Calculated properties

Measurements on unstrained AlAs (F-43m) find an electron mass of 0.71 m_e (low temperature). According to r2SCAN, zinc-blende AlAs (+0.5% uniaxial strain parallel to [001]) (remark: doubtful) has a conduction-band effective mass of 0.32 m_e.
At the PBEsol level, BeTe (F-43m) shows a lattice thermal conductivity (κ<sub>xx</sub> + κ<sub>yy</sub> + κ<sub>zz</sub>)/3 at 300 K of 85.07 W/m·K and an isotropic average of the lattice thermal conductivity tensor at 300 K in the absence of isotopic disorder of 172.4 W/m·K.
According to r2SCAN, tetragonal ordered Hf<sub>0.5</sub>Zr<sub>0.25</sub>Ti<sub>0.25</sub>N (I-4m2, #119) has a bulk modulus of 274 GPa.
In the lab, unstrained CSi (3C, F-43m) shows a hole mass of 0.45 m_e. In the lab, unstrained CSi (β, F-43m) shows a shear modulus of 168 GPa (single crystal, unrelaxed, resolved on {111}<110> slip system, from measured elastic constants) and a Young's modulus of 400 GPa (ceramic). At the PBEsol level, zinc-blende CSi (+2% uniaxial strain parallel to [110]) shows a m<sub>h</sub>* (harmonic average over directions) of 0.491 m_e, an arithmetic mean of the Voigt and Reuss shear moduli of 184.2 GPa, a Hill-averaged Young's modulus of 427.7 GPa, an E(ε) − E(0) of 5.535 meV/atom and a uniaxial stress (+ tensile, − compressive) of 8.672 GPa.
At the PBEsol level, cubic CPbSc<sub>3</sub> (Pm-3m, #221) shows an electronic DOS in a window of about ±0.2 eV centered on the Fermi energy of 0.504 states/eV per atom, an arithmetic mean of the Voigt and Reuss shear moduli of 82.89 GPa, a Hill-averaged Young's modulus of 196.9 GPa, a C11 of 229.9 GPa, a C12 of 42.62 GPa and a C44 of 76.41 GPa.
At the PBEsol level, rhombohedral C<sub>2</sub>TaZr (R-3m, #166) shows an elastic Debye temperature θ<sub>D</sub> of 641.5 K.
Experiment gives CoAl (Pm-3m) a formation enthalpy of -108.4 kJ/mol (B2). At the PBE level, B2 CoAl (Pm-3m) (remark: doubtful: it includes the strain energy of another functional's geometry) shows a heat of formation of -0.56 eV atom⁻¹.
According to LDA, tetragonal IrRuSi<sub>2</sub> (P4/mmm, #123) has an electronic DOS in a window of about ±0.2 eV centered on the Fermi energy of 0.650 states/eV per atom and a Fermi velocity averaged over the Fermi surface of 3.486 10⁵ m/s.
At the PBE level, tetragonal Mo<sub>5</sub>Pt<sub>2</sub>Ti (P-4m2, #115) shows an electronic DOS in a window of about ±0.2 eV centered on the Fermi energy of 1.079 states/eV per atom.
At the r2SCAN level, tetragonal ordered Mg<sub>0.5</sub>Hg<sub>0.5</sub>S (P-4m2, #115) (biaxial ε<sub>∥</sub> = +1%, (001) plane) shows a conduction-band effective mass of 0.18 m_e.
At the PBEsol level, hcp Sr (P6<sub>3</sub>/mmc, #194) shows a bulk resistivity × MFP, basal plane of 44.48 10⁻¹⁶ Ω m² and a ρλ along the c-axis of 20.81 10⁻¹⁶ Ω m².
At the r2SCAN level, tetragonal Hf<sub>2</sub>Li (I4/mmm, #139) shows an electronic DOS in a window of about ±0.2 eV centered on the Fermi energy of 0.516 states/eV per atom, a Fermi velocity averaged over the Fermi surface of 4.086 10⁵ m/s, an arithmetic mean of the Voigt and Reuss shear moduli of 29.69 GPa, a Hill-averaged Young's modulus of 73.87 GPa, a C11 of 146.3 GPa and a C12 of 26.13 GPa.